Relaxed structures from a DFT study of Gd on Mg's site in MgZnSe2 (P-4m2)

They can include metastable forms and reference structures, such as a clean host or a free molecule. Learned potentials proposed many of the starting structures, and made any amorphous part.

A periodic cell (GdMg11Se24Zn12, charge -2, net moment 1 μB), relaxed in HSE06 with forces of up to 0.17 eV/Å left:
48
Lattice="-4.0806 -8.1612 -5.8158 4.0806 -8.1612 5.8158 -8.1612 4.0806 5.8158" pbc="T T T"
Zn -6.166 -7.293 -3.839
Se -6.168 -4.145 -1.587
Se -2.107 -4.087 -1.463
Se -1.995 -12.302 -1.404
Se -6.117 -8.086 -1.416
Se -1.957 -8.123 -1.405
Mg -4.119 -12.194 0.034
Mg -8.152 -8.08 0.025
Mg -4.06 -8.087 0.016
Mg -4.226 -4.053 -0.035
Mg -8.085 -4.009 -0.009
Mg 0.042 -8.133 0.146
Se -0.066 -5.952 1.424
Se 0.226 -14.338 1.535
Se -0.072 -10.254 1.516
Se -4.04 -10.123 1.522
Se -4.122 -2.048 1.537
Se -4.065 -6.059 1.555
Se -8.133 -6.048 1.574
Se -8.107 -2.008 1.574
Se 0.143 -2.167 1.842
Zn 1.996 -10.301 2.885
Zn -6.07 -10.112 2.886
Zn -6.083 -6.062 2.946
Zn -2.067 -1.884 2.915
Zn -2.016 -6.072 2.955
Zn -10.119 -2.036 2.988
Zn -6.093 -2.036 2.964
Zn -2.049 -10.222 3.051
Zn -10.037 -6.117 3.135
Se 1.706 -8.099 3.912
Se -6.091 -12.109 4.313
Se -6.098 -8.105 4.315
Se -1.993 -8.109 4.342
Se -2.06 -4.014 4.303
Se -6.105 0.024 4.328
Se -6.117 -4.056 4.388
Gd 3.717 -8.403 5.706
Mg -4.039 -8.159 5.827
Mg -8.192 0.262 5.75
Mg -8.097 -8.248 5.895
Mg 0.114 -8.061 5.931
Mg -4.045 -4.053 5.859
Se -4.134 -6.119 7.33
Se -4.067 -1.973 7.339
Se -0.204 -5.995 7.389
Zn -6.189 -1.876 8.593
Zn -2.161 -6.043 8.82

A periodic cell (GdMg11Se24Zn12, charge +1), relaxed in DD-RSH-CAM:
48
Lattice="-4.0806 -8.1612 -5.8158 4.0806 -8.1612 5.8158 -8.1612 4.0806 5.8158" pbc="T T T"
Zn -6.182 -6.089 -2.835
Se -2.04 -12.264 -1.482
Se -6.119 -8.151 -1.499
Se -2.04 -8.15 -1.509
Se -6.094 -4.044 -1.489
Se -2.026 -4.04 -1.475
Mg -4.093 -12.229 0.002
Mg -8.155 -8.148 0.007
Mg -4.073 -8.132 -0.003
Gd -12.228 -4.081 0.014
Mg -8.086 -4.056 0.04
Mg -4.067 -4.072 0.023
Se -4.061 -10.179 1.475
Se -0.022 -10.175 1.498
Se -8.161 -6.109 1.509
Se -4.09 -6.109 1.507
Se -0.031 -6.132 1.504
Se -8.159 -2.012 1.514
Se -4.08 -2.026 1.512
Se 0.009 -14.124 1.629
Se 0 -2.19 1.637
Zn -6.091 -10.117 2.842
Zn -2.052 -10.183 2.908
Zn -6.117 -6.097 2.911
Zn -2.065 -6.113 2.913
Zn -6.117 -2.031 2.916
Zn -10.131 -6.137 2.977
Zn -2.113 -2.062 2.985
Zn -10.127 -2.003 2.979
Se -5.957 -12.226 4.2
Se 1.904 -8.155 4.207
Se -2.08 -8.152 4.303
Se -6.131 -8.145 4.307
Se -6.126 -4.065 4.31
Se -2.063 -4.099 4.343
Se -6.108 0.014 4.313
Mg -0.076 -8.167 5.817
Mg -8.159 -8.095 5.802
Mg -4.099 -8.143 5.814
Mg -8.159 -4.071 5.806
Mg -4.104 -4.073 5.826
Mg -8.141 -0.055 5.804
Se -4.078 -6.111 7.328
Se 0.029 -6.124 7.297
Se -4.08 -2.028 7.322
Zn -6.141 -6.171 8.662
Zn -2.011 -6.173 8.664
Zn -6.143 -1.975 8.659

A periodic cell (GdMg11Se24Zn12, net moment 1 μB), relaxed in DD-RSH-CAM:
48
Lattice="-4.0806 -8.1612 -5.8158 4.0806 -8.1612 5.8158 -8.1612 4.0806 5.8158" pbc="T T T"
Zn -6.201 -6.116 -2.928
Se -2.002 -12.307 -1.463
Se -2.025 -8.154 -1.505
Se -6.092 -8.143 -1.51
Se -6.184 -4.075 -1.489
Se -2.032 -4 -1.446
Mg -4.089 -12.212 -0.007
Mg -8.151 -8.13 -0.042
Mg -4.064 -8.15 0.009
Mg -8.24 -4.059 -0.02
Mg -4.127 -4.081 -0.004
Gd -0.27 0.009 0.332
Se -4.062 -10.183 1.507
Se -0.057 -10.187 1.477
Se -8.135 -6.105 1.488
Se -4.044 -6.114 1.505
Se -0.029 -6.129 1.478
Se -4.112 -2.05 1.494
Se -8.166 -2.028 1.497
Se 0.069 -13.997 1.721
Se 0.082 -2.304 1.716
Zn -6.125 -10.192 2.862
Zn -6.085 -6.101 2.883
Zn -2.027 -6.133 2.948
Zn -6.127 -2.043 2.89
Zn -2.105 -2.023 2.906
Zn -2.049 -10.178 2.953
Zn -10.059 -6.167 3.007
Zn -10.082 -1.97 3.016
Se 1.967 -8.165 4.072
Se -6.234 -12.203 4.307
Se -6.083 -8.155 4.271
Se -6.127 -4.075 4.301
Se -2.051 -4.071 4.316
Se -6.112 0.024 4.274
Se -1.942 -8.155 4.365
Mg -4.034 -8.172 5.773
Mg -8.1 -8.102 5.782
Mg -8.149 -4.078 5.814
Mg -4.088 -4.082 5.802
Mg -8.122 -0.048 5.785
Mg 0.184 -8.128 5.878
Se -4.104 -6.14 7.267
Se -0.066 -6.062 7.328
Se -4.068 -2.01 7.258
Zn -6.152 -6.175 8.61
Zn -6.119 -1.99 8.612
Zn -2.101 -6.074 8.7

A periodic cell (GdMg11Se24Zn12, charge -1), relaxed in DD-RSH-CAM:
48
Lattice="-4.0806 -8.1612 -5.8158 4.0806 -8.1612 5.8158 -8.1612 4.0806 5.8158" pbc="T T T"
Zn -6.253 -7.176 -3.664
Se -6.144 -4.179 -1.595
Se -2.005 -8.118 -1.484
Se -1.998 -12.296 -1.428
Se -2.04 -4.002 -1.427
Se -6.133 -8.148 -1.347
Mg -8.08 -4.009 -0.059
Mg -4.205 -4.034 -0.052
Mg -4.101 -12.165 0.02
Mg 0.018 -8.17 0.026
Mg -8.195 -8.082 0.039
Mg -4.045 -8.085 0.026
Gd -0.248 -0.061 0.203
Se -0.107 -10.211 1.47
Se -4.027 -10.121 1.508
Se -0.034 -6.135 1.507
Se -8.138 -6.032 1.526
Se -4.037 -6.044 1.513
Se -8.105 -1.997 1.51
Se -4.117 -2.035 1.512
Se 0.162 -14.09 1.66
Se 0.107 -2.309 1.734
Zn 1.943 -10.292 2.78
Zn -6.079 -10.115 2.854
Zn -6.07 -6.046 2.891
Zn -6.1 -2.003 2.921
Zn -2.086 -1.909 2.92
Zn -2.06 -10.239 3.049
Zn -2.042 -6.101 2.98
Zn -10.061 -1.95 2.973
Zn -10.055 -6.14 3.051
Se 1.887 -8.194 4.055
Se -6.127 -12.113 4.319
Se -6.069 -8.092 4.28
Se -6.109 -4.035 4.343
Se -2.043 -4.02 4.304
Se -6.132 0.065 4.316
Se -1.955 -8.136 4.364
Mg -8.074 -8.16 5.821
Mg -4.021 -8.135 5.797
Mg -4.053 -4.043 5.825
Mg -8.146 -0.059 5.818
Mg 0.142 -8.068 5.925
Se -4.145 -6.101 7.299
Se -0.215 -5.981 7.337
Se -4.08 -1.988 7.318
Zn -6.136 -1.98 8.661
Zn -2.155 -6.015 8.759

A periodic cell (GdMg11Se24Zn12, charge -3), relaxed in DD-RSH-CAM with forces of up to 0.12 eV/Å left:
48
Lattice="-4.0806 -8.1612 -5.8158 4.0806 -8.1612 5.8158 -8.1612 4.0806 5.8158" pbc="T T T"
Zn -6.278 -6.088 -2.692
Se -2.12 -12.073 -1.628
Se -1.976 -4.249 -1.599
Se -6.088 -8.222 -1.447
Se -6.175 -4.018 -1.368
Se -1.981 -8.16 -1.296
Mg -3.99 -4.104 -0.092
Mg -3.947 -12.195 0.044
Mg -0.038 -4.159 0.006
Mg -4.041 -8.281 0.112
Mg -8.122 -8.154 0.058
Mg -8.296 -4.074 0.135
Se 0.021 -10.345 1.425
Se -7.978 -6.158 1.542
Se -3.968 -6.101 1.459
Se -0.136 -2.16 1.51
Se -4.037 -2.104 1.52
Se -8.01 -1.946 1.501
Se -4.158 -10.254 1.608
Se 0.086 -6.158 1.555
Se -0.169 -13.954 1.818
Zn -10.167 -5.043 2.174
Zn -10.184 -2.418 2.663
Zn -2.052 -10.286 2.79
Zn 2.008 -10.381 2.863
Zn -1.959 -6.142 2.898
Zn -5.954 -6.009 2.903
Zn -6.047 -1.99 2.943
Zn -2.048 -2.137 2.992
Zn 2.123 -6.057 3.089
Zn -7.19 -10.109 3.701
Se -5.844 -12.354 4.041
Se 2.015 -8.307 4.22
Se -1.951 -8.216 4.25
Se -5.986 -7.944 4.327
Se -6.072 -4.012 4.334
Se -2.002 -4.167 4.401
Se -6.087 0.002 4.376
Mg -8.22 -8.341 5.583
Mg 0.055 -8.259 5.782
Mg -3.977 -8.138 5.752
Gd -7.887 -11.962 5.872
Mg -8.078 -4.132 5.903
Mg -4.051 -4.122 5.86
Se -4.161 -2.06 7.239
Se -4.055 -6.166 7.331
Se 0.06 -6.213 7.263
Zn -1.982 -6.251 8.651

A periodic cell (GdMg11Se24Zn12, charge -2, net moment 1 μB), relaxed in DD-RSH-CAM with forces of up to 0.13 eV/Å left:
48
Lattice="-4.0806 -8.1612 -5.8158 4.0806 -8.1612 5.8158 -8.1612 4.0806 5.8158" pbc="T T T"
Zn -6.167 -7.225 -3.808
Se -6.17 -4.165 -1.589
Se -2.113 -4.096 -1.454
Se -1.996 -12.311 -1.386
Se -6.113 -8.072 -1.392
Se -1.948 -8.123 -1.373
Gd -0.37 -0.272 -0.091
Mg -4.133 -12.201 0.025
Mg -8.146 -8.085 0.036
Mg -4.058 -8.097 0.028
Mg -4.231 -4.083 -0.047
Mg -8.078 -4.016 -0.013
Mg 0.053 -8.117 0.166
Se -0.064 -5.918 1.396
Se 0.219 -14.323 1.534
Se -0.064 -10.252 1.501
Se -4.034 -10.139 1.507
Se -4.061 -6.069 1.548
Se -4.142 -2.071 1.5
Se -8.136 -6.05 1.565
Se -8.107 -2.013 1.554
Se 0.147 -2.186 1.882
Zn 2.005 -10.311 2.876
Zn -6.064 -10.114 2.878
Zn -6.083 -6.063 2.944
Zn -2.094 -1.837 2.881
Zn -2.041 -10.233 3.041
Zn -2.002 -6.064 2.956
Zn -10.109 -2.043 2.996
Zn -6.097 -2.048 2.961
Zn -10.02 -6.117 3.157
Se 1.673 -8.103 3.913
Se -6.082 -12.099 4.327
Se -6.093 -8.107 4.324
Se -1.99 -8.115 4.342
Se -2.061 -3.993 4.295
Se -6.083 0.006 4.336
Se -6.118 -4.061 4.403
Mg -8.179 0.311 5.725
Mg -4.029 -8.161 5.816
Mg -4.036 -4.055 5.844
Mg -8.091 -8.237 5.889
Mg 0.109 -8.063 5.953
Se -4.135 -6.12 7.304
Se -4.066 -1.984 7.328
Se -0.231 -5.989 7.38
Zn -6.198 -1.876 8.584
Zn -2.192 -6.044 8.849
